First-principles data

According to HSE06, Ba2FeTaO6 (P4/mmm) has a largest local magnetic moment (spin contribution) of 4.236 Bohr magnetons.